Rb2TeI4 [I4/mmm] / r2SCAN+rVV10 / electric field gradient (EFG) V_zz at iodine nuclei 49.5 ×10²¹ V/m² / I-site field-gradient asymmetry parameter 0.14 / absolute value of eQV_zz/h at the iodine nucleus 823 MHz / position of the highest-frequency peak in the iodine NQR spectrum 246 MHz
high-temperature cubic rubidium perchlorate / r2SCAN / electric field gradient (EFG) V_zz at rubidium nuclei 0.00 ×10²¹ V/m² / electric field gradient (EFG) V_zz at chlorine nuclei 0.00 ×10²¹ V/m² / electric field gradient (EFG) V_zz at oxygen nuclei 19.4 ×10²¹ V/m² / O-site field-gradient asymmetry parameter 0.00 / absolute value of eQV_zz/h at the oxygen nucleus 12.0 MHz / position of the highest-frequency peak in the oxygen NQR spectrum 3.60 MHz